First-principles data

Q: What does r2SCAN+rVV10 give for the reaction O-Sn(NMe2)2(OH)* + H2O → O-Sn(NMe2)(OH)2* + HNMe2 (co-reactant's ligand exchange; following O-H* + Sn(NMe2)4 → O-Sn(NMe2)3* + HNMe2 and then O-Sn(NMe2)3* + H2O → O-Sn(NMe2)2(OH)* + HNMe2; the grafted Sn is bonded to one O of the surface) on α-cristobalite SiO2(101) with 4.9 single silanols per nm² (1.63 nm² cell)?
A: The lower bound on the imaginary frequency of the transition state is 403 cm-1.

Q: What does rev-vdW-DF2 give for the band of the O-H stretch of OH bonded to Hf and In (one mode per cell) at the reacting site after the step O-HfCl3* + H2O → O-HfCl2(OH)* + HCl (earlier: HfCl4 binds at O-H and loses Cl as HCl) on amorphous InGaZnO$_{4}$ with 6.9 OH/nm² (simulation cell of 1.2 nm²) (remark: one small patch, and a learned potential made the glass; other bonds also changed, which the equation doesn't show; the product may have lower forms)?
A: The bond length averaged over the stretching bonds is 0.975 angstrom.

Q: What does r2SCAN ΔSCF on r2SCAN+rVV10 geometries give for a Cl atom (in Cl2Ti; bonded to Ti; accepting an H bond from O; one of 2 alike) of the adsorbed product of the step O-H* + O-TiCl3* → (O)2TiCl2* + HCl (earlier: TiCl4 binds at O-H and loses Cl as HCl) on hydroxylated α-Al$_{2}$O$_{3}$ (0001) facet with bridge-bonded OH at a surface concentration of 15.3/nm² (adsorbed at a surface density of 0.73 × 10¹⁴ per cm²) (remark: not checked against measurements; the product may have lower forms)?
A: The Cl 2p3/2 core-electron binding energy shift (ΔCEBE) relative to Cl bound to Ti in an isolated TiCl$_{4}$ molecule is -3.71 eV, the initial-state component of the Cl 2p3/2 binding energy shift with respect to Cl bound to Ti in gaseous TiCl$_{4}$ is -2.97 eV and the final-state component ΔE$_{final}$ of the Cl 2p3/2 shift from Cl bonded to Ti in TiCl$_{4}$ gas is -0.74 eV.

Task: estimate the RPBE//rev-vdW-DF2 result for Nb(cyclo[CCHCHCHCH]) adsorbed on Si-terminated NbSi2(10-12) precovered with 15.6 Si per nm² (1.53 nm² cell) (remark: the same calculation in rev-vdW-DF2 missed its lab check on clean surfaces; the surface itself rearranges; the layer rearranges into a lower form than its reference; the layer has a lower arrangement that the search missed; the layer is metastable).
Answer: E$_{form}$ (ref. Nb(s), CH$_{4}$(g), H$_{2}$(g)) 5.05 eV

Task: estimate the r2SCAN result for an O atom (bonded to 3 Ga; 3.24 Å from the defect) at an O vacancy with two H 4.0 and 5.8 Å away (charge +2; as one H on metal and a hydroxyl; the missing O was bonded to 3 Ga; the metals nearest to the vacant site are Ga at 2.1 Å, Ga at 2.2 Å, Ga at 2.6 Å, Ga at 2.8 Å and Ga at 3.0 Å) in non-crystalline In-Ga oxide of metal composition In:Ga = 1:5 (remark: such values missed their lab check; a learned potential made the glass; includes a lasting rearrangement of the glass).
Answer: C_Q(¹⁷O) 5.16 MHz and asymmetry parameter of the nuclear quadrupole interaction 0.12

Q: What does rev-vdW-DF2 give for N$_{2}$ on the Al/Cu-terminated η2-CuAl(001) surface, with a the longest and b the shortest cell axis (remark: this method missed its lab check)?
A: The chemisorption or physisorption energy (negative if bound) is -0.20 eV and the formation energy referenced to gas-phase NH$_{3}$ and H$_{2}$ is 1.48 eV.

Task: estimate the LDA result for Er:ZrO$_{2}$ in the antipolar Pbca phase, 6.25 cation% Er, with compensating V_O on 1.56% of O sites (epitaxially strained to the (111) plane of the polar phase at 0% biaxial strain, in its own lowest-energy orientation, single Zr$_{30}$Er$_{2}$O$_{63}$ SQS) (remark: not checked against measurements).
Answer: total energy difference with respect to the Pca2_1 ferroelectric film -8.7 meV per formula unit

Q: What does LAK on r2SCAN geometries give for an In atom (bonded to 5 O; to 6 O without the defect; 2.23 Å from the defect) at an O vacancy (charge 0; the missing O was bonded to 4 In; nearest metals In at 1.6 Å, In at 2.2 Å, In at 2.2 Å, In at 2.6 Å and In at 3.6 Å) in non-crystalline In-Ga oxide of metal composition In:Ga = 2:1 (remark: such values missed their lab check, which had only other elements; a learned potential made the glass)?
A: The C_Q (e²qQ/h) of ¹¹⁵In is 244 MHz.

Task: estimate the r2SCAN+rVV10 result for an isolated Bi adatom at a close-packed step edge of Cu(100).
Answer: adsorption energy difference between the foot of the step and the terrace (step minus terrace, negative if the step is favored) -0.369 eV

Task: estimate the harmonic transition-state theory on optB88-vdW//rev-vdW-DF2 result for the reaction ZrCp2Cl2* + AlCl3* → ZrCp2Cl* + AlCl4* on Al-terminated D023-ZrAl3(110) (remark: the same calculation in rev-vdW-DF2 missed its lab check on barriers; only an estimate, as no saddle converged; further bonds break past the saddle).
Answer: 300 °C reverse rate constant per site at unit coverages, log10(k/s⁻¹) 8.1

Q: What does HSE06 give for interstitial Mn in In3AlAs4 (space group P-43m) (an ordered alloy) (remark: this charge state isn't settled)?
A: The distance between Mn and its nearest neighbor As in the +2 charge state is 2.58 angstrom.

Q: What does r2SCAN+rVV10 on r2SCAN geometries give for one impact of a neutral 25 eV Ar atom on clean (0001)-oriented ruthenium surface (0 K slab, normal-incidence trajectory whose line lies 1.49 Å and 1.54 Å from two Ru atoms at the top, taken at the projectile's force maximum) (remark: not checked against measurements; one trajectory, not a mean)?
A: The potential energy relative to the slab at rest and the projectile at infinity is 15.78 eV.

Q: What does HSE06 ΔSCF on r2SCAN+rVV10 geometries give for a C atom (in C2H3O2; bonded to 3 H and C) of the adsorbed product of the step OH* + AcOH → OAc* + H2O on hydroxylated wurtzite ZnO(0001), with 5.6 bridging OH per nm² (coverage 0.92 per nm²) (remark: not checked against measurements; the slab has an unscreened polarization field; the product may have lower forms)?
A: The C 1s BE shift (reference: C attached to C and 3 H in AcOH vapor) is -2.75 eV.

Task: estimate the optB86b-vdW result for a bilayer of α-In2Se3-type Al2Se3 (fourfold side up) on α-In2Se3-type Al2Se3 (fourfold side down) in AbBcA BcAaB stacking (stacking listed bottom to top, anions in uppercase) (remark: not checked against measurements; sensitive to the choice of valence shells).
Answer: spacing of the atomic planes bounding the van der Waals gap 3.191 angstrom

Q: What does optB86b-vdW on r2SCAN geometries give for La migration by the vacancy mechanism in PtAl2 (space group Fm-3m) (on Al's site, paired with a vacancy of Al) (remark: not checked against measurements; activation energies built on it missed their lab check)?
A: The migration energy for three-dimensional diffusion is 1.48 eV.

Task: estimate the rev-vdW-DF2 on r2SCAN+rVV10 geometries result for the reaction Mg-O + NH3 → Mg-NH2 + H-O of one molecule with one Mg-O bond in MgSiO$_{3}$ (amorphous) (one scissile bond of 1.97 Å picked for a low-energy TS, attacked Mg centre bearing 4 O, departing O bearing 1 Si and 2 Mg at 91° and 141° to the scissile bond) (remark: barely checked against measurements; a learned potential made the glass; other bonds change too; probably about 0.2 eV too low, to judge by coupled cluster on molecules; the search is unsure in glasses with a metal; the attacked bond doesn't fully break).
Answer: barrier height ΔE‡ relative to the infinitely separated molecule and glass 0.87 eV and transition-state energy above the molecule's lowest state beside the bond 1.60 eV

Task: estimate the r2SCAN result for molybdenum-doped GeO$_{2}$ in the rutile (P42/mnm) structure (Mo on 2.08% of Ge sites, 7.5×10²⁰ Mo atoms per cm³) (periodic charge-neutral doping, pristine r2SCAN lattice constants, SOC not included) (remark: not checked against measurements).
Answer: calculated average energy of the lowest majority-spin dopant band in the gap above the VB edge 0.98 eV, calculated lower edge of the lowest majority-spin in-gap impurity band relative to the VBM 0.97 eV, calculated top of the lowest impurity band in the majority-spin channel in the band gap, measured from the valence band maximum 0.98 eV, electron occupancy of the lowest spin-up (majority) impurity band in the gap 100 %, PDOS weight on Mo of the lowest majority-spin in-gap impurity state 79 % and share on Mo's neighbours of the lowest majority-spin impurity band in the gap 7 %

Q: What does r2SCAN+rVV10 on rescaled r2SCAN geometries give for Br migration by the interstitial mechanism in TiSi (space group Pnma) (at rest Br takes a site of Si and pushes that atom out) (remark: not checked against measurements; the lowest interstitial has a host atom off its site, which may take a high barrier to reach; in the undisturbed crystal it would dissolve less, bind to vacancies more strongly and perhaps move faster; the small cell strains the interstitial, raising its energy; the small cell strains the saddle, raising its energy; reaching this path from the most stable site may cost more)?
A: The activation energy for migration along [010] neglecting zero-point energy is 1.51 eV and the diffusion barrier along [010] with r2SCAN zero-point correction is 1.51 eV.

Q: What does rev-vdW-DF2 give for HCOO adsorbed on Rh(111) precovered with 1.3 hfac per nm² (1.57 nm² cell, hfac: hexafluoroacetylacetonate)?
A: The Bader charge on the adsorbate (net) is -0.45 e, the change in surface work function after adsorption is -0.15 eV and the highest harmonic wavenumber of the adsorbate is 2963 cm-1.

Task: estimate the PW6B95-D3(BJ)//ωB97X-D3(BJ) result for the gas-phase ligand exchange TiH3I + BH3 → TiH4 + BH2I (remark: not checked against measurements).
Answer: Δ$_{r}$H(298 K) 123.8 kJ/mol

Task: estimate the r2SCAN+rVV10 on r2SCAN geometries result for an extra thallium atom in fluorosilicate glass (SiOF) with F content of 7% (ensemble mean over amorphous models, lowest-energy site in each) (remark: not checked against measurements; the glass is a bond-switching model; a charge between them is left out, as it didn't stay on the guest; inside a band).
Answer: charge-state transition level (3+/+) referenced to the VBM -1.71 eV

Q: What does r2SCAN+rVV10 give for rock salt ZnO with Li on 16.7% of the cation sites and Sc on 16.7% of the cation sites (stress-free, one quasi-random Zn32Li8Sc8O48 cell)?
A: The V/N$_{cation}$ is 19.42 Å³.

Task: estimate the DD-r2SCAN result for a F-on-N substitution adjacent to a Zn-on-Ga substitution in gallium nitride (GaN) (most stable geometry for each charge state) (remark: not checked against measurements).
Answer: P$_{min}$ (q = -1, E$_{F}$ at VBM), lowest principal value of the elastic dipole tensor P$_{ij}$ (P > 0 for expansion) -0.2 eV, elastic dipole tensor, middle principal component, q = -1, E$_{F}$ at VBM, positive if the defect expands the lattice 9.1 eV and largest elastic dipole eigenvalue at charge -1, Fermi energy at the valence-band maximum (positive if the lattice expands) 15.3 eV

Task: estimate the LAK on r2SCAN geometries result for a Zn atom (bonded to 4 O at 1.92 to 2.06 Å) in non-crystalline Ga-Zn oxide of metal composition Ga:Zn = 1:2 (defect-free, melt-quenched sample 6) (remark: such values missed their lab check; a learned potential made the glass).
Answer: ⁶⁷Zn quadrupolar coupling constant C_Q 18.9 MHz

Task: estimate the RPBE-D3//r2SCAN+rVV10 result for Hf(NMe2)4 adsorbed on bare rutile GeO2(110) (coverage 0.93 per nm², reacted: split into HfC6H18N3 (on Ge and O) and C2H6N (on Ge), 1 Hf-N bond opened) (remark: not checked against measurements; depends on the slab's thickness; other products may be lower).
Answer: energy change on reactive adsorption of the gas-phase molecule (negative if exothermic) -3.60 eV

Task: estimate the r2SCAN result for an O atom (bonded to 3 In and 1 Ga; 3.40 Å from the defect) at interstitial H (charge +1; as a hydroxyl; nearest metals Ga at 2.4 Å, Ga at 2.6 Å, Ga at 2.6 Å, In at 2.6 Å and In at 2.9 Å) in amorphous In-Ga-Zn-O (In:Ga:Zn = 3:2:1) (remark: such values missed their lab check; a learned potential made the glass).
Answer: C_Q(¹⁷O) 2.30 MHz and asymmetry parameter of the nuclear quadrupole interaction 0.88

Q: What does binary-encounter-Bethe (BEB) theory on G0W0 levels//ωB97X-D3(BJ) give for gaseous SiMe3(NHtBu) (name: (tert-butylamino)trimethylsilane) (remark: not checked against measurements)?
A: The Maxwellian-averaged ionization rate coefficient at an electron temperature of 2 eV is 6.1e-16 m³/s, the Maxwellian-averaged ionization rate coefficient at an electron temperature of 3 eV is 5.1e-15 m³/s, the Maxwellian-averaged ionization rate coefficient at an electron temperature of 5 eV is 3.5e-14 m³/s and the Maxwellian-averaged ionization rate coefficient at an electron temperature of 10 eV is 1.9e-13 m³/s.

Q: What does HSE06 give for interstitial Rh in 4H-silicon carbide (4H polytype, charge +2, spin 1/2, about Cs symmetry, nucleus: Si with 4 C at 1.87 to 1.89 Å, 3.74 Å from the atom with the most spin)?
A: The spin-up minus spin-down electron count in the atom's Voronoi cell is 0.017 electrons, the s-projected spin magnetization within the atom's PAW sphere is 0.002 electrons, the PAW-sphere p spin population of the atom is 0.004 electrons and the atomic d spin population ρ$_{d}$ (PAW sphere) is 0.004 electrons.

Task: estimate the HISS result for one H sitting in an O vacancy of amorphous In-Y oxide having In:Y = 5:1 (average over sites, Fermi energy at the conduction band bottom, with respect to ½O$_{2}$ and ½H$_{2}$) (remark: a learned potential made the glass; not checked against measurements).
Answer: formation energy of the defect in the +1 charge state 3.85 eV

Task: estimate the r2SCAN+rVV10 result for a gain peak (mostly the umbrella of CH3 bonded to C) in the infrared difference spectrum (after less before, reacting groups only, field normal to the surface, 20 cm-1 line width) of the step Si-H* + Mo(NtBu)2(NMe2)2 → Si-Mo(NtBu)2(NMe2)* + HNMe2 on (2×1)-reconstructed Si(100) surface with each dimer atom capped by a single H (simulation cell of 1.2 nm²) (remark: the product may have lower forms).
Answer: vibrational frequency in the harmonic approximation 1366 cm-1

Q: What does PBE0-D3(BJ)/SMD//B3LYP-D4 give for Ti–O bond cleavage in Ti(OH)F$_{2}$-OTi(OH)$_{3}$ (a cluster model of TiO$_{2}$) by H$_{3}$PO$_{4}$ in aqueous solution (3 further explicit waters, etchant at 1 mol/L, a second alternative to the lowest path found, a path on which the metal first binds the new group) (remark: this method missed its lab check; the metal has fewer neighbors than in many solids, so may react far more easily than its film; the metal may hold too few waters; ωB97M-V's barriers on metals are below measured ones; forms with a further bridge, which can be much lower, were left out)?
A: The overall free-energy barrier ΔG‡ (25 °C, largest climb from the reactants or any earlier minimum) is 68.1 kJ/mol.

Q: What does r2SCAN+rVV10 give for ZB ZnO containing 25% sodium and 25% indium (cation basis) (σ = 0, single SQS configuration, Zn$_{24}$Na$_{12}$In$_{12}$O$_{48}$) (remark: the same calculation in HSE06 missed its lab check; a structure has almost no gap, so the k-mesh may be too coarse)?
A: The calculated bandgap (counting any defect levels) is 0.14 eV.